Calculated properties

| Formula | Symmetry | Case | Method | Remark | Result |
|---|---|---|---|---|---|
| amorphous Ga-Zn oxide (Ga:Zn = 1:1) | - | O atom (bonded to 1 Ga and 3 Zn at 1.84 to 2.14 Å), defect-free, quenched sample 2 | r2SCAN with semicore states | such values missed their lab check; a learned potential made the glass | ¹⁷O quadrupolar coupling constant C_Q 2.49 MHz |
| clean Ru(0001) surface | - | RuO4 adsorbed on a full inhibitor layer of butylamine (bound by BuNH2 → C4H10N* + ½ H2; 2.5 per nm²), less one molecule per cell,, 1.57 nm² periodic slab, gas held at 10 Pa | transition-state theory on rev-vdW-DF2//r2SCAN+rVV10 | not checked against measurements; a better pose may have been missed; the adsorbed precursor has a lower state, perhaps behind a barrier; with estimated vibrations | log10 of the equilibrium fractional coverage by the intact molecule at 250 °C, ignoring reactions 0.0 |
| SiH(NMe2)3 adsorbed on bare AlN(10-10) | - | coverage 1.08 per nm², reacted: split into SiC4H13N2 (on Al and N) and C2H6N (on Al), 1 Si-N bond opened | r2SCAN+rVV10 | not checked against measurements; other products may be lower | energy change on reactive adsorption of the gas-phase molecule (negative if exothermic) -4.12 eV |
| alpha-quartz silica | P3₂21 | substitutional Ir impurity at the Si site, charge 0, spin 3/2, about C1 symmetry, nucleus: O with 1 Si at 1.62 Å and 1 Ir at 1.86 Å, 1.86 Å from the atom with the most spin, mean of 2 alike | r2SCAN on HSE06 geometries | - | ¹⁷O quadrupolar coupling constant C_Q -4.54 MHz; spin-up minus spin-down electron count in the atom's Voronoi cell 0.247 electrons |